formula  space group  method  computed band gap [eV]
ScPSe2S2  P-1, no. 2  HSE  2.2